DFT results

carbon-doped oxide (SiCOH) with one CH3 per Si (amorphous Si₂₂C₂₂O₃₃H₆₆ model), reaction Si-O + HF → Si-F + H-O of one molecule with one Si-O bond, at one 1.63 Å bond picked for a low product, with the attacked Si bonded to 3 O and 1 C, and the leaving O to 2 Si at an angle of 135° to the bond, in the product / r2SCAN+rVV10 (remark: the glass is a bond-switching model) / distance from the attacked Si to the leaving O: 3.72 Å / distance from the attacked Si to the molecule's F: 1.60 Å / distance from the molecule's F to the transferred H: 3.08 Å / distance from the leaving O to the transferred H: 0.97 Å